DFT results

Task: estimate the BEEF-vdW result for Zn<sub>2</sub>V<sub>9</sub>Si<sub>16</sub> [P1] (close pair) (remark: doubtful: it includes the strain energy of another functional's geometry).
Answer: interaction energy of the pair (negative for attraction) 0.100 eV